Crystal; Theory; Breaking P-F bond distance at the TS [Å]; Modulus of the imaginary harmonic frequency of the transition structure on a rigid slab [1/cm]; q_Bader(ads) at the TS [e]; Change in forward activation energy on including zero-point energy [eV]
PFO(ads) → PO(ads) + F(ads) on the Rh(211) surface; rev-vdW-DF2; 2.20; 170; -0.55; -0.04